Calculated properties

Task: estimate the PBEsol result for a (110)-oriented La5YAg4 surface [P4/mmm, #123] (7.9 Å thick).
Answer: computed energy band gap 0.00 eV

Q: What does HSE12+SOC give for the (100) surface of SrTiN2 [P4/nmm] (9.6 Å film)?
A: The VBM depth below vacuum is 4.15 eV.

Q: What does r2SCAN+SOC give for InAl3P2Sb2 [R3m]?
A: The computed energy band gap is 0.71 eV.

Q: What does HSE06 give for a (11-20)-oriented titanium(II) sulfide surface [P63/mmc, #194] (4.8 Å thick)?
A: The work function is 3.58 eV.

Q: What does r2SCAN+rVV10 give for Y5S7 [C2/m, #12]?
A: The electronic density of states near the Fermi level (within about 0.4 eV) is 0.159 states/eV per atom.

Q: What does HSE12s give for an I dopant on a S site in KCuS [Pnma, #62] (1 out of 8)?
A: The computed max. energy gap near E_F is 1.746 eV, the computed HOMO-LUMO gap is 0.706 eV, the total spin moment per cell is 0.999 μ_B and the largest single-site spin moment (m_max) is 0.111 μ_B.

Task: estimate the r²SCAN result for the (110) surface of NaCuC2 [P4/mmm] (13.1 Å film).
Answer: γ_surf 0.22 J m⁻²

Q: What does r²SCAN give for the (100) surface of RbKCaH4 [I4mm] (4.4 Å film)?
A: The EA is 0.43 eV.

Q: What does vdW-DF2 give for a film with its surfaces parallel to the (11-20) planes of SrNiSi2 (thickness: approx. 10 Å, indexing: ordered cell, substitution: Ir for outermost Ni)?
A: The electronic density of states near the Fermi level (within about 0.2 eV) is 0.443 states/eV per atom.

Q: What does r²SCAN give for Zr2MoGe6 [C222, #21]?
A: The lattice parameter a is 5.028 angstrom, the b-axis lattice constant is 8.812 angstrom, the c-axis length is 6.902 angstrom, the ρ is 7.756 g/cm³, the mean nearest-neighbour distance is 2.679 angstrom and the shortest interatomic distance d_min is 2.660 angstrom.

Task: estimate the r²SCAN result for a neutral Ag-on-Li antisite in LiSr2AgO4 [P4/mmm] (32-atom cell).
Answer: average outward movement of the atoms coordinating the defect site 0.015 angstrom and largest displacement magnitude among host-lattice atoms 0.082 angstrom

Task: estimate the r²SCAN result for Si2GeO6 [Ima2, #46].
Answer: volume per atom 13.4 A^3/atom